1. Ca$_{3}$Cu$_{2}$O$_{5}$ (Immm): PET-MAD-S 1.6 (machine-learned potential) V/N 12.1 Å³ per atom
2. Ga2Al3P5 (R3m): DFT (PBEsol) hole effective mass m$_{h}$* harmonically averaged over directions 0.278 m_0
3. Nb$_{2}$WSi$_{3}$C$_{6}$ (P3m1): vdW-DF3-opt1 formation energy per atom 0.03 eV per atom
4. Mg2YAsO6 (R3): HSE06 hybrid DFT calculated bandgap 5.75 eV
5. Zn$_{2}$CrS$_{4}$ (I$\bar{4}$2m): r2SCAN+rVV10 V/N 21.7 Å³ per atom
6. SnCd$_{4}$SSe$_{4}$ (R3m): rev-vdW-DF2 V/N 23.4 Å³ per atom
7. Mg$_{2}$La$_{2}$Sb$_{2}$P (I4/mmm): r2SCAN+D3(BJ)-ATM V/N 27.6 Å³ per atom
8. PbZn$_{4}$SSe$_{4}$ (R3m): DFT (PBEsol) formation energy per atom -0.43 eV per atom
9. ordered Hf$_{0.5}$Ti$_{1.5}$Sn (P$\bar{3}$m1): rev-vdW-DF2 (remark: doubtful: the average over energy may be far from the value at the Fermi level itself, and can even change the other way) N(E) within ~0.4 eV of E$_{F}$ 0.928 states/eV per atom
10. C$_{6}$H$_{2}$B$_{2}$Cl$_{2}$Se$_{4}$ (P$\bar{1}$), at 2 gigapascals: PBEsol+D3(BJ) (remark: doubtful) hole effective mass m$_{h}$* harmonically averaged over directions 2.115 m_0
11. ordered Hf$_{0.25}$Zr$_{0.75}$N (C2/m): r2SCAN meta-GGA V/N 11.9 Å³ per atom
12. Hf$_{3}$CN$_{2}$ (C2/m), ordered C2/m structure with 50% unlike-atom pairs: WC calculated bandgap 0.00 eV
13. Hg3STe2 (Imm2): r2SCAN meta-GGA bulk modulus K 44 GPa
14. Sr$_{2}$BiI (Imma): SevenNet-0 (machine-learned potential) bulk modulus K 32 GPa
15. La$_{3}$Si$_{2}$C$_{2}$ (I4/mmm): mBEEF N(E) within ~0.2 eV of E$_{F}$ 0.645 states/eV per atom
16. ordered Zn$_{0.25}$Cd$_{0.75}$Te (Pm$\bar{3}$m): DFT-LDA V/N 25.4 Å³ per atom